First-principles data

## Ba2AgAuSb2 (P-6m2), neutral Au vacancy, 24 atoms/cell
AM05 results
mean density of states in a window of roughly ±0.4 eV centred on EF: 0.212 states/eV per atom